CuAu-ordered CuGaS2 (P-4m2) was studied in DFT-HSE06, where its calculated lowest direct bandgap equals 1.737 eV. When CuGaS2 (chalcopyrite, I-42d) is measured, the band gap is 2.4 eV (direct).

monoclinic Ga2Se2Te (C2/m) was studied in DFT-PBEsol, where its calculated density equals 5.936 g cm⁻³, its average nearest-neighbor distance ⟨dNN⟩ equals 2.549 Å and its average distance between Ga and its 6 nearest neighbours equals 2.690 Å.

trigonal BaTa2O6 (P-31m) ((0001) plane strained biaxially by +1.6%) was studied in BLYP, where its strain energy Es equals 6.140 meV atom⁻¹ and its mean in-plane stress (negative in compression) equals 4.117 GPa.

Al2Te5 (I4/m) was studied in DFT-HSE06, where its calculated Eg equals 1.79 eV.

Within DFT (LDA), bcc SF6 (under 8 GPa pressure) is found to have a frequency of the lowest Γ-point optical mode (negative values denote imaginary frequencies) of -119.2 1/cm.

trigonal Mo2S2SeTe (P3m1) was studied in rVV10 (remark: without LO-TO splitting), where its highest phonon wavenumber at q = 0 (without LO–TO splitting) equals 356 1/cm.

Within LDA (VWN), cubic HfRuRhGa (F-43m) is found to have a calculated Eg of 0.00 eV.

Within DFT-r2SCAN, tetragonal Tl2ZrBr5I (I4mm) is found to have a calculated lowest direct bandgap of 2.615 eV.

Within PET-OMAD-S (machine-learned potential), tetragonal RuCo2Al3 (P4/mmm) is found to have a C44 of 132.9 GPa, a ν (Hill average) of 0.247, a polycrystalline longitudinal elastic wave velocity vl of 6.976 km/s, a transverse acoustic velocity vT in polycrystalline form of 4.042 km/s and a θD^el of 584.2 K.

tetragonal Cs2ZrBr5I (I4mm) ((100) plane strained biaxially by +1.6%) was studied in DFT-r2SCAN, where its frequency of the lowest Γ-point optical mode (negative values denote imaginary frequencies) equals 18.72 1/cm, its mean clamped-ion dielectric constant equals 3.243 and its polarization-averaged long-wavelength refractive index equals 1.801.

Within MACE-MPA-0 (machine-learned potential), L12 Fe3Pt (+2.4% (110) biaxial strain, out-of-plane dimension fixed) is found to have a frequency of the lowest Γ-point optical mode (negative values denote imaginary frequencies) of 114.2 1/cm.

Within DFT-PBEsol, tetragonal RuCuAl (P4/nmm) is found to have a frequency of the lowest Γ-point optical mode (negative values denote imaginary frequencies) of 126.1 1/cm.

Within DFT-HSE06, L12 Pt3Ag ((001) plane strained biaxially by +1.6%) is found to have a density of states within about 0.2 eV of the Fermi energy of 0.644 states/eV per atom, an average electron speed at the Fermi level of 5.438 10⁵ m/s, a strain energy Es of 3.547 meV atom⁻¹ and a mean in-plane stress (negative in compression) of 2.419 GPa.

Ta2S5 (C2/m) was studied in rSCAN (remark: doubtful: it includes the strain energy of another functional's geometry), where its heat of formation equals -0.85 eV per atom.

trigonal Pd2GaAl2 (P-3m1) was studied in r2SCAN+D3(BJ), where its density of states within about 0.2 eV of the Fermi energy equals 0.215 states/eV per atom.

Within DFT-PBEsol, CdO (R3m) is found to have a relative energy vs. the sphalerite-type polymorph of -7.12 meV atom⁻¹.